First-principles data

a tetragonal P4mm PbTiO3(001) ferroelectric capacitor with Pt(001) electrodes under short-circuit boundary conditions (16 cation planes thick, ending in TiO2 below and PbO above, fcc Pt strained to fit the film, abrupt single-domain model, polarized toward the top interface, at the interface that the polarization points toward) was studied in r2SCAN+rVV10 (remark: not checked against measurements), where its interface distance d from the film's terminal cations to the electrode's first atomic layer equals 2.67 angstrom, its out-of-plane buckling of the electrode's atomic layer adjacent to the film equals 0.03 angstrom, its electrode Bader charge (half nearest the interface) equals -2.18 e/nm², its average Bader charge of the film's outermost O atoms equals -1.15 e and its largest outward offset of the film's O from its terminal cation layer equals -0.51 angstrom.
Within r2SCAN+rVV10, the TiN/AlN/TiN stack in short circuit ((0001)-oriented wurtzite film, N-terminated (111) electrodes) (8 cation planes thick, rock-salt TiN strained to fit the film, abrupt single-domain model, at the interface that the polarization points away from) (remark: not checked against measurements; an electrode reconstructed) is found to have an interface distance d from the film's terminal cations to the electrode's first atomic layer of 2.93 angstrom, an out-of-plane buckling of the electrode's atomic layer adjacent to the film of 0.00 angstrom, an electrode Bader charge (half nearest the interface) of 4.13 e/nm², an average Bader charge of the film's outermost N atoms of -2.20 e and a largest outward offset of the film's N from its terminal cation layer of 0.57 angstrom.
a shorted metal-ferroelectric-metal structure of Pca2_1 Hf0.5Zr0.5O2(001) with Mo(110) as top and bottom electrodes (6 cation planes thick, ordered alloy, bcc Mo strained to fit the film, abrupt single-domain model, polarization counted from cubic fluorite, at the interface that the polarization points toward) was studied in r2SCAN+rVV10 (remark: not checked against measurements; the film reconstructed here), where its interface distance d from the film's terminal cations to the electrode's first atomic layer equals 2.57 angstrom, its out-of-plane buckling of the electrode's atomic layer adjacent to the film equals 0.30 angstrom, its electrode Bader charge (half nearest the interface) equals 0.38 e/nm², its average Bader charge of the film's outermost O atoms equals -1.26 e and its largest outward offset of the film's O from its terminal cation layer equals 1.09 angstrom.
Within r2SCAN+rVV10, a shorted KNbO3 FeCAP (P4mm phase, (001) orientation) with LaO-terminated LaNiO3(001) on both sides (17 cation planes thick, ending in NbO2, cubic perovskite LaNiO3 strained to fit the film, abrupt single-domain model, at the interface that the polarization points away from) (remark: not checked against measurements) is found to have an interface distance d from the film's terminal cations to the electrode's first atomic layer of 2.14 angstrom, an out-of-plane buckling of the electrode's atomic layer adjacent to the film of 0.26 angstrom, an electrode Bader charge (half nearest the interface) of 0.89 e/nm², an average Bader charge of the film's outermost O atoms of -1.30 e and a largest outward offset of the film's O from its terminal cation layer of 0.19 angstrom.